Simulation summary

Compound	Symmetry	Case	Method	Remark	Result
silicon-I	-	interstitial rhodium atom, charge 0, spin 1/2, about C2v symmetry, nucleus: Si with 4 Si at 2.34 to 2.39 Å and 1 Rh at 2.50 Å, 2.5 Å from the atom with the most spin, mean of 2 alike	PBEsol on HSE06 geometries	not a gapped ground state in this method; sensitive to the k-mesh	net spin within the atom's Voronoi cell 0.041 electrons
4H-SiC	P63mc	Mn on Si's site, 4H polytype, charge -2, spin 5/2, on the hexagonal site of Si, about C3v symmetry, nucleus: Si with 4 C at 1.82 to 1.90 Å, 3.08 Å from the atom with the most spin, mean of 9 alike	HSE	-	net spin within the atom's Voronoi cell 0.024 electrons; s-projected spin magnetization within the atom's PAW sphere 0.003 electrons; p contribution to the site's PAW-sphere spin magnetisation 0.004 electrons; integrated d spin density inside the atomic PAW sphere 0.005 electrons